Computed values

[HSE] NbRbFr2Te4 (I-42m, tetragonal), neutral Rb_Fr, supercell size: 32 atoms, reference: pure elements: energy of formation = 0.00 eV
[HSE06+D3(BJ)] TiPtS3Se (Cm), neutral S vacancy (site 2 of 3), 36-atom cell, from the pure elements (remark: doubtful: it includes the strain energy of another functional's geometry): energy of formation = 2.06 eV
[DFT-LDA] AlSCl, neutral Cl_S in a sheet, supercell size: 36 atoms, reference: pure elements (remark: doubtful: it includes the strain energy of another functional's geometry): energy of formation = 1.97 eV
[AM05] Cs2BrClF2 (I4mm, tetragonal), neutral Va_Cl, supercell size: 30 atoms, reference: pure elements (remark: doubtful: it includes the strain energy of another functional's geometry): energy of formation = 1.33 eV
[r2SCAN+SOC] AlGaZnSc (Pmmm, orthorhombic), neutral Al_Ga, supercell size: 32 atoms, reference: pure elements (remark: doubtful: it includes the strain energy of another functional's geometry): energy of formation = 0.13 eV
[HSE] Tl2CN2 (P-1, triclinic), neutral Va_Tl (site 2 of 3), supercell size: 30 atoms, reference: pure elements (remark: doubtful: it includes the strain energy of another functional's geometry): energy of formation = 1.66 eV
[GGA-PBEsol] MgFr2H4 (I4/mmm, tetragonal), neutral Va_H (6-fold site), supercell size: 35 atoms, reference: pure elements: energy of formation = 1.12 eV
[SCAN+rVV10] ZrBr2Cl (Amm2, orthorhombic), neutral Va_Br (site 2 of 3), supercell size: 32 atoms, reference: pure elements (remark: doubtful: it includes the strain energy of another functional's geometry): energy of formation = 4.14 eV
[GGA-PBEsol] InAg3 (C2/m, monoclinic), neutral N_i, 32-atom supercell, In-rich conditions: energy of formation = 2.53 eV
[r²SCAN] Ni7Fe (I4/mmm, tetragonal), neutral Va_Fe, 32-atom supercell, Fe-rich conditions: energy of formation = 2.07 eV
[r2SCAN+SOC] Ba2AgZn4Ge3 (P-4m2), neutral Zn vacancy (site 1 of 3), 40-atom cell, from the pure elements (remark: doubtful: it includes the strain energy of another functional's geometry): energy of formation = 0.96 eV
[OFR2] NbScB3 (Cmcm, orthorhombic), neutral B_i, supercell size: 50 atoms, reference: pure elements (remark: doubtful: it includes the strain energy of another functional's geometry): energy of formation = 2.26 eV